## Ga3Al3AsSb5 (P3m1, trigonal)
hybrid DFT (HSE06) results
theoretical widest gap near the Fermi level: 0.884 eV
theoretical gap between filled and empty levels: 0.884 eV

## Sc2Se, (100) film, about 7 Å thick, with Lu for the outermost Sc
hybrid DFT (HSE06) results
theoretical band gap: 0.00 eV

## Pd8Au2Te (C2/m, monoclinic)
hybrid DFT (HSE06) results
theoretical band gap: 0.00 eV

## Ir2Cu3 (R-3m)
MACE-MPA-0 (machine-learned potential) results
volume: 13.3 Å³ per atom

## ThSe2Cl2 (C2/m, monoclinic), ultrathin sheet, 2 layers
HSE12 results
electron affinity: 3.89 eV

## FrKI2 (R-3m), (11-20) surface, 13.0 Å film
TPSS results
electron affinity: 1.57 eV

## Y2Sc3InN6 (Pm)
hybrid DFT (HSE06) results
theoretical widest gap near the Fermi level: 1.473 eV
theoretical gap between filled and empty levels: 1.473 eV

## Cu2HgSiS2Se2 (C2), neutral S vacancy, 32-atom cell
DFT (r2SCAN) results
mean outward shift of the defect site's first shell of neighbours: 0.366 Å
largest shift of a host atom: 2.137 Å

## Hf3SiC (Cmcm, orthorhombic), neutral C vacancy (VC), 30-atom cell, from the pure elements
hybrid DFT (HSE06) results
remark: doubtful: it includes the strain energy of another functional's geometry
defect formation energy: 2.50 eV

## YScCu (I4mm, tetragonal)
DFT (r2SCAN) results
energy of formation: -0.14 eV per atom

## Ba6Ni5O15 (R32, rhombohedral), As replacing Ni (AsNi) (site 2 of 3), 1 in 5
hybrid DFT (HSE06) results
remark: doubtful: it includes the strain energy of another functional's geometry
substitution energy: -2.78 eV

## Ni2AuCu(100) surface (I-4m2, tetragonal), 3.7 Å film
hybrid DFT (HSE06) results
remark: doubtful
work function: 4.64 eV